DFT results

N-doped amorphous In-Ga-O (one N_O, In:Ga = 1:5) by HSE06 (relaxed in HSE06) (remark: a learned potential made the glass; not checked against measurements, and a related check on crystals missed) → standard deviation of the effective electron-electron correlation energy U across sites 0.53 eV